DFT results

| compound | system | method | remark | lg of the substrate-to-substrate uptake rate ratio, Cu(111) divided by SiO2, T = 150 °C | lg of the substrate-to-substrate uptake rate ratio, Cu(111) divided by SiO2, T = 250 °C | lg of the substrate-to-substrate uptake rate ratio, Cu(111) divided by SiO2, T = 350 °C |
|---|---|---|---|---|---|---|
| bare Cu(111) versus amorphous SiO2 with 4.1 OH per nm² | initial uptake of (cyclopentadienyl)tris(dimethylamido)hafnium after the inhibitor 2,2,6,6-tetramethyl-3,5-heptanedione (enol) (100 Pa; a layer with a one-molecule gap in each cell wherever it stays), precursor at 10 Pa | transition-state theory on rev-vdW-DF2//r2SCAN+rVV10 (no better than guessing on published processes) | this method missed its lab check on sticking probabilities; first steps on ideal surfaces, not a film's selectivity; one patch of a glass that a learned potential made; the slab has a lower form; this approach missed its lab check on selectivity; uptake on Cu(111) may be too high; uptake on SiO2 is rough | -1.6 | -2.5 | -3.1 |